DFT (r2SCAN) gives intermetallic TiBe (space group Pm-3m, cubic) an enthalpy of formation of -0.16 eV atom⁻¹.
r²SCAN+U+rVV10 predicts that MnPuCl5 (space group C2/c) has an enthalpy of formation of -1.97 eV atom⁻¹.
r²SCAN+rVV10 gives TlYbI3 (thallium ytterbium iodide) (space group Cmcm, orthorhombic) an enthalpy of formation of -1.34 eV atom⁻¹.
DFT (r2SCAN) predicts that La3Ga3Al2 (space group Cmcm) has an enthalpy of formation of -0.65 eV atom⁻¹.
r²SCAN+rVV10 predicts that CaY2Sb2 (calcium yttrium antimonide) (space group P4/mbm, tetragonal) has an enthalpy of formation of -1.13 eV atom⁻¹.
DFT (r2SCAN) predicts that intermetallic TiNbCo (space group Cmcm, orthorhombic) has an enthalpy of formation of -0.17 eV atom⁻¹.
r²SCAN+U+rVV10 gives Cl3 F1 Rb2 V1 (space group Immm, orthorhombic) an enthalpy of formation of -2.27 eV atom⁻¹.
DFT (r2SCAN) predicts that intermetallic CaCu4Au (space group F-43m, cubic) has an enthalpy of formation of -0.21 eV atom⁻¹.